DFT results

BaMg2In2N4 in P-3m1 | r2SCAN | theoretical minimum direct energy gap: 0.76 eV
SrSm2O4 in Pnma | r2SCANh | V/N: 15.4 Å3/atom
Nb2V5O10 in P-1 | r2SCAN | E_f: -2.52 eV/atom
BaTi2Te4 in P2/m | optB88-vdW | E_f: -0.96 eV/atom
MnCo2AlGe2 in P-3m1 | r2SCAN | magnetic moment: 0.77 Bohr magnetons per atom
rock-salt LiI | diffusion Monte Carlo on cohesion (with LDA's fixed nodes) | diffusion Monte Carlo cohesive energy: 2.89 eV/atom [experimental value: cohesive energy = 130 kcal/mol, or 2.82 eV per atom (heat of vaporization)]
Co3Ru4Al in Im-3m | r2SCAN | rigidity modulus: 95 GPa | modulus of elasticity in tension: 243 GPa
SnMo2O5 in C2/c | r2SCAN+rVV10 | theoretical density: 6.91 g/cm^3 | energy relative to competing phases: 178 meV per atom | crystal binding energy relative to isolated atoms: 5.52 eV/atom
BaPrInTiO6 in Pc | r2SCAN (remark: 4f levels left out) | theoretical E_g: 3.61 eV
BaRu2O6 in P-31m | r2SCAN | energy gain ΔE of the spin-spiral (SS) state vs. the lowest collinear state: 0.0 meV per magnetic atom | deviation from collinearity of the nearest mutually rotated spins in the spin spiral: 0.00 deg | spin-spiral rotation angle per unit length: 0 ° per nm
MgSiO3 in P21 | r2SCAN | K_0: 59 GPa [experimental value: MgSiO3 (ilmenite): bulk modulus = 212 GPa (isothermal)]
LiNbCrB6 in P63/mmc, spin polarization neglected | r2SCAN | V/N: 8.2 Å3/atom
(100)-oriented MgB2C2 surface in Pnnm | r2SCAN | surface energy per unit area: 1.51 J m⁻²
perovskite BaZrS3 in Pnma | r2SCAN+rVV10 | magnetic moment: 0.00 Bohr magnetons per atom
NiMo2O7 in P21/c | r2SCAN+U+rVV10 | V/N: 11.7 Å3/atom
Y2MnRh4B4 in Fmmm | r2SCAN | K_0: 176 GPa
Sc2TiN2 in P21/m | r2SCAN | maximum local magnetic moment: 0.32 μ_B | μ_0M_s: 0.00 T | abs(P(E_F)): 0.00 % | lowest energy among non-FM spin configurations, referenced to FM: -19.8 meV per magnetic atom
Ge3MoO6 in R-3 | r2SCAN+U | theoretical density: 4.83 g/cm^3 | energy relative to competing phases: 117 meV per atom
MnWO4(SeO3) in P-1 | r2SCAN+U+rVV10 | magnetic moment: 0.00 Bohr magnetons per atom
V2WB2C2 in P63/mmc, spin polarization neglected | r2SCAN | V/N: 9.0 Å3/atom
Fe9(OH)27·5H2O in P1 | r2SCAN+U+rVV10 | V/N: 8.1 Å3/atom
Cs12TiPb5Sn3S4 in P1 | r2SCAN+rVV10 | E_f: -0.80 eV/atom
BaNi2Fe2N4 in P2 | r2SCAN | magnetic moment: 0.41 Bohr magnetons per atom
Ti3MnFe2N in F-43m, double counting: fixed, bands: pbesol, kelvin: 600 | PBEsol+DMFT at 600 K with a fixed double counting, paramagnetic | DMFT gap in the paramagnetic phase: 0.0 eV | mass enhancement m*/m from DFT+DMFT: 2.00 | Sommerfeld parameter γ per f.u. in dynamical mean-field theory (DMFT): 66.7 mJ/(mol K²) | maximum persistent local magnetic moment along one axis in the paramagnetic state (DMFT): 1.25 μ_B | maximum instantaneous local moment along a single axis (DMFT): 2.42 μ_B
Th4NiC2N2 in I4/mmm | r2SCAN | V/N: 17.4 Å3/atom
TiTcO4 in P1 | r2SCAN+U | magnetisation with non-collinear order allowed: 0.00 T | net magnetic moment per magnetic atom with unconstrained spin directions: 0.00 μ_B
TiVO4 in C2/m | r2SCAN+U | rigidity modulus: 63 GPa | modulus of elasticity in tension: 169 GPa
CaGe2Bi2 in P21/m | r2SCAN | theoretical density: 6.93 g/cm^3 | energy relative to competing phases: 126 meV per atom | crystal binding energy relative to isolated atoms: 3.13 eV/atom | DOS(E_F): 0.08 per eV per atom
Ba6Bi2O11 in P1, (120) surface | r2SCAN (remark: may be polar) | surface energy per unit area: 0.77 J m⁻²
AlNbO3 in Pmn21 | r2SCAN | magnetic moment: 0.00 Bohr magnetons per atom
TaZn in P63/mmc | r2SCAN | theoretical density: 13.22 g/cm^3 | energy relative to competing phases: -2 meV per atom | crystal binding energy relative to isolated atoms: 4.86 eV/atom | DOS(E_F): 0.38 per eV per atom
Sr3Nb2CS4 in C2/c | r2SCAN | V/N: 23.0 Å3/atom